Computed values

When an ordered alloy with scandium at a site fraction x = 1/8 on the aluminum sublattice of AlN [P6_3mc] (wurtzite structure, neutral Al7ScN8 cell of symmetry P3m1, in shear on (10-10) along [-12-10], other stresses relaxed) is calculated with RPBE (remark: not checked against measurements; earlier instabilities weren't tested), the theoretical shear strength at the first true-stress peak is 13.0 GPa, the engineering shear strain at peak shear stress is 21 % and the solute-induced relative change in the ideal shear strength (ISS) of the host is -27.6 %.
When Ir [Fm-3m] (in shear on (001) along [100], other stresses relaxed) is calculated with r²SCAN (remark: this method missed its lab check; in r2SCAN an instability sets in before the peak), the theoretical shear strength at the first true-stress peak is 26.8 GPa and the ideal-strength-to-shear-modulus ratio is 0.097.